Computed values

DFT-LDA gives trigonal GaB2N2As [No. 156] a formation energy of -0.28 eV per atom.
DFT-LDA predicts that cubic Nb6NiGa [No. 200] (remark: doubtful: it includes the strain energy of another functional's geometry) has a formation energy of -0.11 eV per atom.
PET-MAD-S 1.6 (machine-learned potential) predicts that cubic Rh2CuPb [No. 225] has a formation energy of -0.05 eV per atom.
DFT (PBEsol) gives rhombohedral silver(I) arsenate (Ag3AsO4) [No. 161] a formation energy of -0.61 eV per atom. In the lab, Ag3AsO4 (cubic, P-43n) shows a formation enthalpy of -634 kJ/mol (298 K).
rev-vdW-DF2 predicts that KTaF6 [R-3] has a formation energy of -3.34 eV per atom.
r2SCAN+rVV10 predicts that cubic ZrAuCu4 [No. 216] has a formation energy of -0.30 eV per atom.
PET-MAD-S 1.6 (machine-learned potential) predicts that trigonal InGa3N2As2 [No. 156] has a formation energy of -0.09 eV per atom.
WC gives hexagonal Sc2SbBi [No. 194] (remark: doubtful: it includes the strain energy of another functional's geometry) a formation energy of -0.88 eV per atom.
DFT (PBEsol) gives orthorhombic TlCu2Bi [No. 59] a formation energy of 0.15 eV per atom.
r2SCAN+SOC gives orthorhombic BaSrPdAg [No. 38] a formation energy of -0.43 eV per atom.
DFT-LDA predicts that tetragonal MoPt [No. 129] has a formation energy of -0.24 eV per atom.
r2SCAN+SOC predicts that orthorhombic Ru2AuAl3 [No. 65] has a formation energy of -0.72 eV per atom.